DFT results

Formula & Symmetry & Case & Functional & Result \\
\hline
ZrPt5Ag2 & I4/mmm & - & EAM (force field) & stiffness matrix element C44 41.45 GPa; polycrystalline Poisson's ratio ν (Hill average) 0.415; longitudinal wave velocity of the polycrystalline aggregate 3.460 km/s; aggregate shear-wave velocity VS 1.321 km/s; ΘD (elastic) 176.0 K \\
Ti2Co3Al3 & P4mm & - & EAM (force field) & stiffness matrix element C44 61.36 GPa; polycrystalline Poisson's ratio ν (Hill average) 0.317; longitudinal wave velocity of the polycrystalline aggregate 5.643 km/s; aggregate shear-wave velocity VS 2.924 km/s; ΘD (elastic) 397.6 K \\
ZnAl2SnO6 & R3 & - & MACE-MPA-0 (machine-learned potential) & stiffness matrix element C44 70.73 GPa; polycrystalline Poisson's ratio ν (Hill average) 0.299; longitudinal wave velocity of the polycrystalline aggregate 7.363 km/s; aggregate shear-wave velocity VS 3.942 km/s; ΘD (elastic) 605.9 K \\
AgIn2AsS2 & I-4m2 & - & DFT (PBEsol) & stiffness matrix element C44 22.74 GPa; polycrystalline Poisson's ratio ν (Hill average) 0.361; longitudinal wave velocity of the polycrystalline aggregate 4.023 km/s; aggregate shear-wave velocity VS 1.875 km/s; ΘD (elastic) 214.2 K \\
ZrCrIr6 & P4/mmm & - & DFT (PBEsol) & stiffness matrix element C44 251.4 GPa; polycrystalline Poisson's ratio ν (Hill average) 0.248; longitudinal wave velocity of the polycrystalline aggregate 5.549 km/s; aggregate shear-wave velocity VS 3.214 km/s; ΘD (elastic) 436.8 K \\
Ca4TaNbO9 & P3c1 & - & MACE-MPA-0 (machine-learned potential) & stiffness matrix element C44 40.27 GPa; polycrystalline Poisson's ratio ν (Hill average) 0.309; longitudinal wave velocity of the polycrystalline aggregate 6.139 km/s; aggregate shear-wave velocity VS 3.225 km/s; ΘD (elastic) 446.1 K \\
Bi2S2Se & R-3m & - & PET-OMAD-S+D3(BJ) (machine-learned potential) & stiffness matrix element C44 33.77 GPa; polycrystalline Poisson's ratio ν (Hill average) 0.283 \\
BaMg2Ag3 & P4/mmm & - & PET-OMat-S (machine-learned potential) & stiffness matrix element C44 20.74 GPa; polycrystalline Poisson's ratio ν (Hill average) 0.325 \\
Cd7STe6 & R3m & - & Stillinger-Weber (force field) & stiffness matrix element C44 19.79 GPa; polycrystalline Poisson's ratio ν (Hill average) 0.292; longitudinal wave velocity of the polycrystalline aggregate 3.576 km/s; aggregate shear-wave velocity VS 1.937 km/s; ΘD (elastic) 201.6 K \\
InAlPSb & P3m1 & lattice parameters set to InGaPSb values & SevenNet-0 (machine-learned potential) & stiffness matrix element C44 14.38 GPa; polycrystalline Poisson's ratio ν (Hill average) 0.344; longitudinal wave velocity of the polycrystalline aggregate 4.212 km/s; aggregate shear-wave velocity VS 2.052 km/s; ΘD (elastic) 225.5 K \\
NaBeAs & P4/nmm & - & SevenNet-0 (machine-learned potential) & stiffness matrix element C44 24.40 GPa; polycrystalline Poisson's ratio ν (Hill average) 0.288; longitudinal wave velocity of the polycrystalline aggregate 5.141 km/s; aggregate shear-wave velocity VS 2.807 km/s; ΘD (elastic) 357.4 K \\
LaMnTiSn2 & I-4m2 & - & MACE-MPA-0 (machine-learned potential) & stiffness matrix element C44 29.82 GPa; polycrystalline Poisson's ratio ν (Hill average) 0.305; longitudinal wave velocity of the polycrystalline aggregate 3.934 km/s; aggregate shear-wave velocity VS 2.082 km/s; ΘD (elastic) 241.6 K \\
NbZrInC & P-3m1 & - & SevenNet-l3i5 (machine-learned potential) & stiffness matrix element C44 50.06 GPa; polycrystalline Poisson's ratio ν (Hill average) 0.309; longitudinal wave velocity of the polycrystalline aggregate 5.129 km/s; aggregate shear-wave velocity VS 2.695 km/s; ΘD (elastic) 346.3 K \\
PtPdTe3Se & P3m1 & - & PET-OMAD-S (machine-learned potential) & stiffness matrix element C44 26.72 GPa; polycrystalline Poisson's ratio ν (Hill average) 0.323; longitudinal wave velocity of the polycrystalline aggregate 3.347 km/s; aggregate shear-wave velocity VS 1.712 km/s; ΘD (elastic) 201.4 K \\
ZrNiGe2 & P4/nmm & - & PET-OMat-S (machine-learned potential) & stiffness matrix element C44 82.26 GPa; polycrystalline Poisson's ratio ν (Hill average) 0.271; longitudinal wave velocity of the polycrystalline aggregate 5.136 km/s; aggregate shear-wave velocity VS 2.878 km/s; ΘD (elastic) 375.8 K \\
CaBi2NbO6 & R3 & - & SevenNet-l3i5 (machine-learned potential) & stiffness matrix element C44 25.05 GPa; polycrystalline Poisson's ratio ν (Hill average) 0.330; longitudinal wave velocity of the polycrystalline aggregate 3.498 km/s; aggregate shear-wave velocity VS 1.761 km/s; ΘD (elastic) 238.0 K \\